DFT results

compound	case	theory	remark	adsorption energy, negative when adsorption is favourable [eV]
hydroxylated MgO(111) carrying 13.1 bridging OH per square nanometre, with adsorbed PH₃	coverage 1.09 per nm², intact	rev-vdW-DF2//r2SCAN+rVV10	not checked against measurements	-0.17